Calculations on monoclinic Re4Si7 in Cm (on the r2SCAN structure) with HISS yield a theoretical lowest direct bandgap of 0.58 eV. Measurements on ReSi1.75 (alloy, triclinic, P1) find a smallest direct gap of 0.36 eV (298 K, optical measurements).